Simulation summary

Compound, Space group, Case, Functional, Remark, Result
NaSb2F9, P3c1, -, hybrid DFT (HSE06), -, theoretical least direct gap 5.90 eV; theoretical band gap with spin-orbit coupling 5.70 eV
Ti2Os3Si, Cmmm, -, DFT (r2SCAN), -, formation energy -0.7 eV/atom
Mn7Fe5Ge6, Amm2, (110) surface, DFT (r2SCAN), -, surface energy 1.4 J/m2
MnP-type PdSn, -, (001) surface, DFT (r2SCAN), -, surface energy 1.0 J/m2
BaLa2PdPt2, P2_1/m, -, r²SCAN+rVV10, -, density 9.58 g/cm³; energy above competing phases 14 meV/atom; cohesive energy 5.56 eV/atom; states at Fermi level 0.56 per eV per atom
NaBa3SiS3, I-43m, -, DFT (r2SCAN), -, formation energy -1.8 eV/atom
Fe24TeS47, Pm, -, DFT (r2SCAN), -, magnetic moment 0.0 μB/atom
MgAl4ON4, R3m, -, HSE06+D3, -, formation energy -1.8 eV/atom
SnAs3, R-3m, -, r²SCAN+rVV10, -, formation energy -0.1 eV/atom
Ni3Pt3GeSi2, P-62m, "(20-21) surface, no spin", DFT (r2SCAN), -, work function 4.9 eV
SrLa2GeTe2, P-3m1, -, r²SCAN+rVV10, -, magnetic moment 0.0 μB/atom
Li4Sr2LuAlSiN6, Cm, (20-1) surface, DFT (r2SCAN), may be polar, surface energy 1.0 J/m2
Pb2Sc6N3S2, R-3m, -, DFT (r2SCAN), -, formation energy -1.7 eV/atom
Ta3Co4Zn, R-3m, -, DFT (r2SCAN), -, density 12.80 g/cm³; energy above competing phases 16 meV/atom; cohesive energy 5.73 eV/atom; states at Fermi level 0.44 per eV per atom
CaMgMo6Se8, P-1, -, hybrid DFT (HSE06), -, theoretical least direct gap 1.83 eV; theoretical band gap with spin-orbit coupling 1.77 eV
Hf16Ni31HgAl16, I-43m, -, DFT (r2SCAN), -, volume 14 Å³/atom